{"compound": "monoclinic Cs2ErInBr6", "space_group": "P21/c", "method": "HSE06 under pressure (with r2SCAN+rVV10's cells and pressures)", "remark": "4f levels left out", "volume deformation potential a_V of the smallest direct HSE06 gap [eV]": 3.83}
{"compound": "K5SiP3", "space_group": "P21/c", "method": "HSE06", "volume deformation potential a_V of the smallest direct HSE06 gap [eV]": -5.05}
{"compound": "trigonal YCuZnAs2", "space_group": "P3m1", "method": "HSE06 under pressure (with r2SCAN's cells and pressures)", "volume deformation potential a_V of the smallest direct HSE06 gap [eV]": -1.72}